Computed values

crystal & symmetry & case & method & result \\
\hline
rhombohedral TiHf2CN & R3m, no. 160 & - & PBEsol & lowest zone-centre optic mode frequency (negative when imaginary) 108.5 cm^-1 \\
rhombohedral Sb2Te3 & R-3m & +1.6% uniaxial strain along [1-100], other dimensions held & r2SCAN+D3(BJ) & lowest zone-centre optic mode frequency (negative when imaginary) 46.31 cm^-1 \\
monoclinic HfMgF6 & C2/m, no. 12 & - & PBEsol & lowest zone-centre optic mode frequency (negative when imaginary) 23.56 cm^-1; orientationally averaged electronic relative permittivity εr,∞ 2.008; direction-averaged n(0) 1.417 \\
trigonal Al2In2NSb3 & P3m1, no. 156 & - & PBEsol & lowest zone-centre optic mode frequency (negative when imaginary) 26.52 cm^-1 \\
RhCuTe4 & P2/m & at 8 GPa & HSE06 & lowest zone-centre optic mode frequency (negative when imaginary) 74.73 cm^-1 \\
rhombohedral COSe & R3m, no. 160 & - & HSE06+D3 & lowest zone-centre optic mode frequency (negative when imaginary) 73.22 cm^-1 \\
tetragonal CoLaBaS4 & I4mm, no. 107 & - & r²SCAN & lowest zone-centre optic mode frequency (negative when imaginary) 56.04 cm^-1 \\
hexagonal Al3Cu2Ba & P6/mmm, no. 191 & - & PBEsol & lowest zone-centre optic mode frequency (negative when imaginary) 100.9 cm^-1; phonon contribution to the basal-plane electrical resistivity at 300 K 22.56 uOhm cm; phonon-limited resistivity along the c axis at 300 K 13.55 uOhm cm; electron-phonon coupling parameter 0.371; electronic mean free path ℓ at 300 K 8.666 nm \\
Cs2Ni4Se3S & Amm2 & - & PBEsol & lowest zone-centre optic mode frequency (negative when imaginary) 42.61 cm^-1 \\
tetragonal CdCsP & P4/nmm, no. 129 & - & r²SCAN & lowest zone-centre optic mode frequency (negative when imaginary) 57.39 cm^-1 \\
tetragonal SnInAg & I4mm, no. 107 & - & PBEsol & lowest zone-centre optic mode frequency (negative when imaginary) 45.27 cm^-1 \\
rhombohedral Cd2Pb3S2Se3 & R3m, no. 160 & - & PET-OMat-S (machine-learned potential) & lowest zone-centre optic mode frequency (negative when imaginary) 31.01 cm^-1 \\
rhombohedral Ag4SrSb2 & R-3m, no. 166 & +3% [11-20] uniaxial strain & r²SCAN & lowest zone-centre optic mode frequency (negative when imaginary) 35.72 cm^-1 \\
Ba2Mn2FeCoP4 & C222 & at 3 GPa & PET-OMAD-S (machine-learned potential) & lowest zone-centre optic mode frequency (negative when imaginary) 97.58 cm^-1 \\
Cs2HfBr6 & P-3m1 & - & PBEsol & lowest zone-centre optic mode frequency (negative when imaginary) 33.64 cm^-1; orientationally averaged electronic relative permittivity εr,∞ 3.602; direction-averaged n(0) 1.898; birefringence Δn (ne − no) -0.035 \\
tetragonal ordered Mg0.5Zn0.5Te & P-4m2, no. 115 & (001) in-plane biaxial strain of -2.25% & PBEsol & lowest zone-centre optic mode frequency (negative when imaginary) 36.33 cm^-1; orientationally averaged electronic relative permittivity εr,∞ 7.149; direction-averaged n(0) 2.674; birefringence Δn (ne − no) -0.021 \\